- C1 Cl2 N2 Sr2 (space group C2/m): r2SCAN linear strain along a (%) per 1% increase in volume 0.16, axial strain εb (%) at a volume strain of 1% 0.40, percent expansion of the c axis for 1% volume expansion 0.42
- La1 O1 Sb1 Zn1 (space group P4/nmm): r2SCAN dω_max/dP 3.6 cm-1/GPa, −∂ln ν/∂ln V for the topmost phonon mode 0.59, minimum Grüneisen coefficient of vibrational modes with wavenumbers of at least 50 cm-1 0.59, elastic bulk modulus 64 GPa